Zn2GeO4 (#148), (11-20)-oriented surface, on: cation by DFT (r2SCAN) (remark: with the NH3 split) => adsorption energy of NH3 at a cation site -2.80 eV
WO3 (#198), (100)-oriented surface, on: cation by r²SCAN+U => adsorption energy of NH3 at a cation site -1.58 eV
CaMn(BO3)2 (R-3), (10-14) surface, on: cation by DFT (r2SCAN) => adsorption energy of NH3 at a cation site -1.62 eV
RhHf7V7W5O48 (P1), (031) surface, on: cation by DFT (r2SCAN) => adsorption energy of NH3 at a cation site -2.41 eV
Sb2O5 (#62), (010)-oriented surface, on: cation by DFT (r2SCAN) => adsorption energy of NH3 at a cation site -1.37 eV
CaGeB2O6 (#15), (001)-oriented surface by DFT (r2SCAN) (remark: with the NH3 split) => adsorption energy of NH3 at a cation site -1.23 eV